DFT results

Q: What does the Bethe-Salpeter equation (on r2SCAN's bands) give for Mg4 O19 Ta6 [I23, cubic]?
A: The Bethe-Salpeter binding energy E$_{b}$ of the first singlet exciton is 0.667 eV, the exciton singlet–triplet splitting is 30.6 meV, the lowest bright exciton oscillator strength for optimally polarised light is 2.3 per nm³, the total oscillator strength density of the lowest-lying bright exciton is 2.26 per nm³, the splitting between the lowest singlet and the first non-dark singlet is 104 meV and the energy of the first bright exciton relative to the lowest singlet exciton is 104 meV.

Task: estimate the the Bethe-Salpeter equation (on r2SCAN's bands) result for Ba1 O4 Tb2 [Pnma, orthorhombic].
Answer: Bethe-Salpeter binding energy E$_{b}$ of the first singlet exciton 0.420 eV, exciton singlet–triplet splitting 22.2 meV and splitting between the lowest singlet and the first non-dark singlet 260 meV

Q: What does the Bethe-Salpeter equation (on r2SCAN's bands) give for monoclinic indium tantalate?
A: The Bethe-Salpeter binding energy E$_{b}$ of the first singlet exciton is 0.748 eV, the exciton singlet–triplet splitting is 119.9 meV, the lowest bright exciton oscillator strength for optimally polarised light is 0.4 per nm³, the total oscillator strength density of the lowest-lying bright exciton is 0.136 per nm³, the splitting between the lowest singlet and the first non-dark singlet is 106 meV and the energy of the first bright exciton relative to the lowest singlet exciton is 106 meV.

Task: estimate the the Bethe-Salpeter equation (on r2SCAN's bands) result for F2 O6 P2 Zr1 [P$\bar{3}$m1, trigonal].
Answer: Bethe-Salpeter binding energy E$_{b}$ of the first singlet exciton 1.530 eV, exciton singlet–triplet splitting 36.5 meV, lowest bright exciton oscillator strength for optimally polarised light 1.38 per nm³, total oscillator strength density of the lowest-lying bright exciton 0.92 per nm³, splitting between the lowest singlet and the first non-dark singlet 563 meV and energy of the first bright exciton relative to the lowest singlet exciton 563 meV

Task: estimate the the Bethe-Salpeter equation (on r2SCAN's bands) result for Na2 S2 Sn1 [Pbcn, orthorhombic].
Answer: Bethe-Salpeter binding energy E$_{b}$ of the first singlet exciton 0.391 eV, energy of the first bright exciton relative to the lowest singlet exciton 78 meV, splitting between the lowest singlet and the first non-dark singlet 0.000 meV, total oscillator strength density of the lowest-lying bright exciton 0.96 per nm³, lowest bright exciton oscillator strength for optimally polarised light 2.9 per nm³ and exciton singlet–triplet splitting 453.0 meV

Task: estimate the the Bethe-Salpeter equation (on r2SCAN's bands) result for Al2 Bi1 Nd1 O6 [Imm2, orthorhombic].
Answer: Bethe-Salpeter binding energy E$_{b}$ of the first singlet exciton 0.270 eV, lowest bright exciton oscillator strength for optimally polarised light 5.4 per nm³, total oscillator strength density of the lowest-lying bright exciton 1.80 per nm³, splitting between the lowest singlet and the first non-dark singlet 0.000 meV and energy of the first bright exciton relative to the lowest singlet exciton 0.000 meV

Q: What does the Bethe-Salpeter equation (on r2SCAN's bands) give for strontium nitride (Sr$_{3}$N$_{2}$) [Ia$\bar{3}$, cubic]?
A: The Bethe-Salpeter binding energy E$_{b}$ of the first singlet exciton is 0.112 eV and the splitting between the lowest singlet and the first non-dark singlet is 112 meV.

Q: What does the Bethe-Salpeter equation (on r2SCAN's bands) give for CeHf3O8 [P-1]?
A: The Bethe-Salpeter binding energy E$_{b}$ of the first singlet exciton is 1.117 eV, the exciton singlet–triplet splitting is 132.7 meV and the splitting between the lowest singlet and the first non-dark singlet is 0.000 meV.

Q: What does the Bethe-Salpeter equation (on r2SCAN's bands) give for potassium tellurate (K$_{2}$TeO$_{4}$) [P2$_{1}$/c, monoclinic]?
A: The Bethe-Salpeter binding energy E$_{b}$ of the first singlet exciton is 1.381 eV, the exciton singlet–triplet splitting is 247.4 meV, the splitting between the lowest singlet and the first non-dark singlet is 8 meV and the energy of the first bright exciton relative to the lowest singlet exciton is 705 meV.

Q: What does the Bethe-Salpeter equation (on r2SCAN's bands) give for Ge1 O5 Sr3 [I4cm, tetragonal]?
A: The Bethe-Salpeter binding energy E$_{b}$ of the first singlet exciton is 0.404 eV, the lowest bright exciton oscillator strength for optimally polarised light is 0.3 per nm³, the total oscillator strength density of the lowest-lying bright exciton is 0.17 per nm³, the splitting between the lowest singlet and the first non-dark singlet is 0.000 meV and the energy of the first bright exciton relative to the lowest singlet exciton is 0.000 meV.

Q: What does the Bethe-Salpeter equation (on r2SCAN's bands) give for sodium tetracyanoborate (NaBC$_{4}$N$_{4}$) [Fd$\bar{3}$m, cubic] (gap: G0W0)?
A: The Bethe-Salpeter binding energy E$_{b}$ of the first singlet exciton is 4.634 eV, the energy of the first bright exciton relative to the lowest singlet exciton is 607 meV, the splitting between the lowest singlet and the first non-dark singlet is 607 meV, the total oscillator strength density of the lowest-lying bright exciton is 0.26 per nm³, the lowest bright exciton oscillator strength for optimally polarised light is 0.3 per nm³ and the exciton singlet–triplet splitting is 1468.7 meV.

Task: estimate the the Bethe-Salpeter equation (on r2SCAN's bands) result for potassium nitrate-IV.
Answer: Bethe-Salpeter binding energy E$_{b}$ of the first singlet exciton 4.295 eV, exciton singlet–triplet splitting 413.8 meV, splitting between the lowest singlet and the first non-dark singlet 3307 meV and energy of the first bright exciton relative to the lowest singlet exciton 3448 meV

Task: estimate the the Bethe-Salpeter equation (on r2SCAN's bands) result for Hg1 Na2 S2 [Pbca, orthorhombic].
Answer: Bethe-Salpeter binding energy E$_{b}$ of the first singlet exciton 0.562 eV, splitting between the lowest singlet and the first non-dark singlet 0.000 meV and energy of the first bright exciton relative to the lowest singlet exciton 0.000 meV

Q: What does the Bethe-Salpeter equation (on r2SCAN's bands) give for CaBr$_{2}$·2H$_{2}$O [C2/m, monoclinic]?
A: The Bethe-Salpeter binding energy E$_{b}$ of the first singlet exciton is 0.988 eV, the exciton singlet–triplet splitting is 208.6 meV, the lowest bright exciton oscillator strength for optimally polarised light is 3.89 per nm³, the total oscillator strength density of the lowest-lying bright exciton is 1.30 per nm³, the splitting between the lowest singlet and the first non-dark singlet is 0.000 meV and the energy of the first bright exciton relative to the lowest singlet exciton is 0.000 meV.

Task: estimate the the Bethe-Salpeter equation (on r2SCAN's bands) result for Ca6 O8 Ti1 [Fm$\bar{3}$m, cubic].
Answer: Bethe-Salpeter binding energy E$_{b}$ of the first singlet exciton 1.528 eV, exciton singlet–triplet splitting 117.8 meV, lowest bright exciton oscillator strength for optimally polarised light 1.1 per nm³, total oscillator strength density of the lowest-lying bright exciton 1.10 per nm³, splitting between the lowest singlet and the first non-dark singlet 123 meV and energy of the first bright exciton relative to the lowest singlet exciton 123 meV

Task: estimate the the Bethe-Salpeter equation (on r2SCAN's bands) result for O6 Sn1 Zr2 [P$\bar{3}$1m, trigonal] (gap: HSE06).
Answer: Bethe-Salpeter binding energy E$_{b}$ of the first singlet exciton 0.468 eV, energy of the first bright exciton relative to the lowest singlet exciton 461 meV, splitting between the lowest singlet and the first non-dark singlet 212 meV and exciton singlet–triplet splitting 69.8 meV

Q: What does the Bethe-Salpeter equation (on r2SCAN's bands) give for O4 Pb1 Zr1 [Cmmm, orthorhombic]?
A: The Bethe-Salpeter binding energy E$_{b}$ of the first singlet exciton is 0.149 eV and the splitting between the lowest singlet and the first non-dark singlet is 149 meV.

Task: estimate the the Bethe-Salpeter equation (on r2SCAN's bands) result for LiOH·H2O [C2/m].
Answer: Bethe-Salpeter binding energy E$_{b}$ of the first singlet exciton 1.403 eV, exciton singlet–triplet splitting 337.4 meV, lowest bright exciton oscillator strength for optimally polarised light 6.6 per nm³, total oscillator strength density of the lowest-lying bright exciton 2.20 per nm³, splitting between the lowest singlet and the first non-dark singlet 0.000 meV and energy of the first bright exciton relative to the lowest singlet exciton 0.000 meV

Task: estimate the the Bethe-Salpeter equation (on r2SCAN's bands) result for Ga1 Li1 O6 Si2 [C2/c, monoclinic].
Answer: Bethe-Salpeter binding energy E$_{b}$ of the first singlet exciton 0.663 eV, exciton singlet–triplet splitting 164.3 meV, lowest bright exciton oscillator strength for optimally polarised light 2.686 per nm³, total oscillator strength density of the lowest-lying bright exciton 0.90 per nm³, splitting between the lowest singlet and the first non-dark singlet 0.000 meV and energy of the first bright exciton relative to the lowest singlet exciton 0.000 meV

Q: What does the Bethe-Salpeter equation (on r2SCAN's bands) give for praseodymium aluminate (PrAlO$_{3}$) [R$\bar{3}$c, rhombohedral]?
A: The Bethe-Salpeter binding energy E$_{b}$ of the first singlet exciton is 0.339 eV, the exciton singlet–triplet splitting is 21.7 meV and the splitting between the lowest singlet and the first non-dark singlet is 298 meV.

Task: estimate the the Bethe-Salpeter equation (on r2SCAN's bands) result for Tm(SeO3)F [P21/c].
Answer: Bethe-Salpeter binding energy E$_{b}$ of the first singlet exciton 1.356 eV, exciton singlet–triplet splitting 925.2 meV, lowest bright exciton oscillator strength for optimally polarised light 4.5 per nm³, total oscillator strength density of the lowest-lying bright exciton 1.50 per nm³, splitting between the lowest singlet and the first non-dark singlet 12 meV and energy of the first bright exciton relative to the lowest singlet exciton 12 meV

Q: What does the Bethe-Salpeter equation (on r2SCAN's bands) give for scheelite-type calcium molybdate?
A: The Bethe-Salpeter binding energy E$_{b}$ of the first singlet exciton is 1.602 eV, the energy of the first bright exciton relative to the lowest singlet exciton is 390 meV, the splitting between the lowest singlet and the first non-dark singlet is 189 meV, the total oscillator strength density of the lowest-lying bright exciton is 0.28 per nm³, the lowest bright exciton oscillator strength for optimally polarised light is 0.8 per nm³ and the exciton singlet–triplet splitting is 256.7 meV.

Q: What does the Bethe-Salpeter equation (on r2SCAN's bands) give for scheelite-type yttrium orthovanadate?
A: The Bethe-Salpeter binding energy E$_{b}$ of the first singlet exciton is 1.225 eV, the exciton singlet–triplet splitting is 161.2 meV and the splitting between the lowest singlet and the first non-dark singlet is 224 meV.

Q: What does the Bethe-Salpeter equation (on r2SCAN's bands) give for Ag2TiTeO6 [R3]?
A: The Bethe-Salpeter binding energy E$_{b}$ of the first singlet exciton is 0.266 eV and the splitting between the lowest singlet and the first non-dark singlet is 0.000 meV.